When CH3C on Ni(111) is calculated with optB88-vdW//rev-vdW-DF2 (remark: the same calculation in rev-vdW-DF2 missed its lab check), the formation energy referenced to gas-phase CH4 and H2 is 1.27 eV. When the removal of one surface atom as H2O(g) on otherwise bare In2O3(111) slab in the bixbyite structure carrying 10.1 adsorbed HBr per nm² (A = 1.78 nm² per surface cell) is calculated with HSE06//r2SCAN+rVV10 (remark: not checked against measurements; a rebuilt layer, which a real surface needn't reach; an upper bound), the minimum removal energy over the sites sampled, any ligands coming from the surface is 0.96 eV. We ran scalar-relativistic r2SCAN on an isolated pair of neutral Fe and Re atoms (lowest electronic state found, spin-unrestricted) and found that its ⟨S^2⟩ at 0.7 Å separation is 3.89, its ⟨S^2⟩ at 0.8 Å separation is 3.81, its ⟨S^2⟩ at 0.9 Å separation is 3.83, its ⟨S^2⟩ at 1 Å separation is 3.77, its ⟨S^2⟩ at 1.1 Å separation is 3.76 and its ⟨S^2⟩ at 1.2 Å separation is 3.76. We ran HSE06 (partly with r2SCAN force constants) + T-matrix and Boltzmann transport on the point defect H_i in wurtzite BeO (defects of charge +1 at 1×10²⁰ cm⁻³, no scattering by free electrons or holes, mean over crystal directions) (remark: the same calculation in r2SCAN missed its lab check on dopants that give free carriers; the defect's scattering is probably a little low; rough, as an atom is too loosely held to be harmonic) and found that its lattice thermal conductivity at 300 K with defect scattering from force-constant changes only (defect mass neglected) is 178 W m⁻¹ K⁻¹. We ran ωB97M-V//ωB97X-D3(BJ) on the gas-phase dissociation RhCp(CO)(NMe3)⁻ → RhCp(NMe3)⁻ + CO (remark: not checked against measurements; the double hybrid and the other functionals disagree; a ground state's spin is unsure) and found that its E_diss at 0 K is 2.21 eV. When a two-layer H-MoTe2 slab in parallel orientation shearing from AbA-BcB to AbA-CaC stacking order (0.5 GPa out-of-plane compression, bottom-to-top site notation, anions capitalized) is calculated with optB86b-vdW (remark: not checked against measurements; sensitive to the choice of valence shells), the sliding energy barrier is 27.08 meV per unit cell, the activation energy per unit area for layer sliding is 2.526 meV Å⁻² and the theoretical shear strength for interlayer slip is 630 MPa. We ran PW6B95-D3(BJ)//ωB97X-D3(BJ) on the gas-phase silylation SnCl2 + SiH4 → Sn(SiH3)Cl + HCl (remark: not checked against measurements; the saddle lies below the separated products) and found that its ΔH‡(298 K) relative to separated reactants on the singlet surface is 131.9 kJ/mol. We ran r2SCAN+rVV10 on wurtzite GaN with Sc on 25% of the cation sites ((0001) film at +3% biaxial strain, one quasi-random Ga36Sc12N48 cell) (remark: this method missed its lab check) and found that its ε∞ perpendicular to c is 5.87 and its extraordinary component of the high-frequency dielectric tensor, E ∥ c is 5.95. We ran harmonic transition-state theory on optB88-vdW//rev-vdW-DF2 on the reaction Sc(acac)2* → Sc(CH3C(O)CHC(CH2)O)(acac)* + H* on Al/Sc-terminated Al3Sc(111) (acac: acetylacetonate) (remark: the same calculation in rev-vdW-DF2 missed its lab check on barriers) and found that its log10 of the rate constant of the forward reaction in s⁻¹ at 200 °C is 8.0, its log10 of the rate constant of the forward reaction in s⁻¹ at 300 °C is 9.0, its log10 of the rate constant of the forward reaction in s⁻¹ at 400 °C is 9.6 and its log10 of the reverse reaction rate per site in s⁻¹ at unit coverages and 300 °C is 6.0. We ran DFT (r2SCAN) on interstitial Cl in amorphous In-Ga-Zn oxide (In:Ga:Zn = 2:1:2) (at a site where it rests at charge -1 as a chloride ion, with Cl bonded to Zn at 2.57 Å, In at 2.58 Å, Fermi level at the conduction band minimum, against ½Cl2) (remark: a learned potential made the glass; not checked against measurements; one site in one model) and found that its energy required to form the defect in charge state -1 is -1.42 eV. When H at the Σ11 (332)[1-10] symmetric tilt grain boundary in bcc Mo (one solute atom per 0.93 nm²) is calculated with DFT (r2SCAN) (remark: only its sign was checked against measurements), the effect of solute on work of separation, per solute atom, Rice-Wang (positive = cohesion-enhancing, negative = embrittling), ground-state solute site on either fracture surface is -0.58 eV and the change in ideal work of separation per area, solute in its most stable free-surface site on either side is -0.10 J m⁻². When an O atom (neighbours Ga at 1.86 Å (which has 4 O), Ga at 1.87 Å (4 O), Zn at 2.16 Å (4 O), Zn at 2.33 Å (4 O)) in amorphous In-Ga-Zn oxide (In:Ga:Zn = 1:3:2) (defect-free, quenched sample 2, rearranged to a lower form, 1 eV broadening, energy scale calibrated to ZnO's measured peak) is calculated with r2SCAN with half a core hole (remark: such values missed their lab check; a learned potential made the glass), the O K-edge absorption threshold (taken at a cross-section of 0.25 Mb) is 532.84 eV, the E_centroid (O K-edge XAS, 528–548 eV) is 538.94 eV, the X-ray absorption peak energy Ep (O K edge, 1st of 3 peaks) is 535.0 eV, the energy position of oxygen K-edge XANES peak 2 of 3 is 537.3 eV and the O K-edge absorption peak energy (3rd of 3 peaks) is 545.4 eV. When an unsupported (101) nanosheet comprising 6 cationic layers of orthorhombic Pca21-ZrO2 (polar axis along c, clean surfaces) is calculated with LDA on r2SCAN+rVV10 geometries (remark: not checked against measurements), the parent-crystal ΔE vs. bulk monoclinic (P21/c) is 40.1 meV per cation. We ran HSE06 on r2SCAN+rVV10 geometries on Ca-doped monoclinic HfO2 (P21/c) with Ca on 3.12% of cation sites and charge-compensating vacancies on 1.56% of O sites (+1% biaxial strain relative to the polar phase's (111) plane, lowest-energy orientation for this phase, one Hf31CaO63 SQS cell) (remark: not checked against measurements) and found that its HOMO energy relative to the polar Pca2_1 film, anion-aligned is -0.11 eV and its CBO with respect to the polar Pca21 film, aligned at the anions is -0.07 eV. We ran r2SCAN with HSE06 band edges on the point defect Cl_N in 2H-AlN (at the chemical-potential limit giving the lowest formation energy, Δμ(Cl) = -2.37 eV, Δμ(N) = -3.26 eV (elemental references)) (remark: not converged with the cell's size; not checked against measurements) and found that its defect formation energy ΔHD,q (q = +2, EF = EV) is -2.85 eV and its E_form (EF at midgap) is 2.75 eV. When Ru solute in CTa in Fm-3m (rich conditions defined by equilibrium with the elemental solids or by vacancy formation energies falling to zero, other intermetallic or compound phases disregarded) is calculated with PBEsol on r2SCAN geometries (remark: not checked against measurements), the Ta-rich equilibrium activation enthalpy of interstitial diffusion, with its most stable site as the zero of energy is 7.87 eV and the C-rich equilibrium activation enthalpy of interstitial diffusion, with its most stable site as the zero of energy is 8.30 eV. We ran transition-state theory on r2SCAN+rVV10 on the reaction P (adatom) + As (top layer) → P (top layer) + As (adatom) (an adatom's exchange into the top layer) on clean AlAs(110) (1.36 nm² cell) (remark: not checked against measurements; a lower path may exist) and found that its log₁₀ of the first-order rate constant for barrier crossing at 400 °C, in s⁻¹ is 6.8, its log₁₀ of the first-order rate constant for barrier crossing at 550 °C, in s⁻¹ is 7.9 and its log₁₀ of the first-order rate constant for barrier crossing at 700 °C, in s⁻¹ is 8.6. We ran r2SCAN with HSE06 band edges on Ge on C's site in C in Fd-3m (with the pure elements as reservoirs) (remark: not converged with the cell's size; not checked against measurements) and found that its E_form (EF at midgap) is 6.83 eV and its favoured charge state with the Fermi energy at the middle of the band gap is 0.00 e. When an O atom (of a hydroxyl; neighbours In at 2.07 Å (which has 6 O), In at 2.21 Å (4 O), In at 2.54 Å (7 O); H at 0.973 Å; 0.97 Å from the defect) at interstitial H (charge -1; as a hydroxyl; nearest metals In at 2.4 Å, In at 2.5 Å, In at 2.8 Å, In at 2.9 Å and In at 2.9 Å) in amorphous 4:1:1 indium-gallium-zinc oxide is calculated with DFT (r2SCAN) (remark: such values missed their lab check; a learned potential made the glass; it may ionize in a larger cell; metals trap two of the electrons, and in HSE06 such forms are almost never as stable as charge +1; includes a lasting rearrangement of the glass; the sign means little, as η is near 1), the ¹⁷O NMR quadrupolar coupling parameter C_Q is -6.05 MHz and the quadrupolar asymmetry parameter ηQ is 0.91. When Cu2Si2Sr in I4/mmm (structure optimized with r2SCAN) is calculated with hybrid DFT (HSE06), the ballistic conductance per unit area across the (001) plane is 0.665 ×10¹⁵ S/m², the ballistic conductance per unit area across the (100) plane is 0.568 ×10¹⁵ S/m², the ballistic conductance per unit area across the (110) plane is 0.552 ×10¹⁵ S/m², the ballistic conductance per unit area across the (101) plane is 0.587 ×10¹⁵ S/m² and the ballistic conductance per unit area across the (111) plane is 0.564 ×10¹⁵ S/m². When layered hexagonal phase of GaN with an erbium cation fraction of 33.3%, constrained to stay flat (zero stress, one Ga32Er16N48 special quasirandom structure (SQS)) is calculated with DFT (PBEsol) (remark: not checked against measurements), the relative energy with respect to the wurtzite phase is 227.2 meV per formula unit. We ran ωB97X-D3(BJ) on the transition state for gas-phase ligand exchange between AlF3 and SiCl4 to give AlClF2 and SiCl3F (S = 0 pathway) and found that its r(Al–F) for the bond being broken is 1.80 angstrom, its Mayer bond order of the scissile aluminum–fluorine bond is 0.60, its r(Si–Cl) for the bond being broken is 2.41 angstrom, its Mayer bond order of the scissile silicon–chlorine bond is 0.60, its Al···Cl separation in the nascent bond is 2.19 angstrom and its Mayer bond order (MBO) of the Al–Cl bond being formed is 0.78. When hydrolytic cleavage of the scandium–oxygen bond of the Sc2O3 model compound ScF2(H2O)-OSc(OH)2(H2O) by H3O⁺ in aqueous acid (hydrolysis reaction, 3 additional explicit waters, etchant concentration 1 mol/L) is calculated with ωB97M-V/C-PCM//B3LYP-D4 (remark: this method missed its lab check; includes the metal's uptake of water; the metal may hold too few waters; forms with a further bridge, which can be much lower, were left out), the G_rel of the reactant complex (RC) at 25 °C, with the infinitely separated reactants set to zero is -134.5 kJ/mol, the G(TS) − ΣG(isolated reactants) for Sc–O bond cleavage at 25 °C is -65.5 kJ/mol and the G(product complex) − G(separated reactants) at 25 °C is -126.8 kJ/mol. When the gas-phase reaction Si(NEt2)(OMe)3 → Si(OMe)3 + NEt2 is calculated with r2SCAN-D4//PBE0-D3(BJ) (remark: not checked against measurements), the ΔH_diss(298 K) of the bond is 385.1 kJ/mol.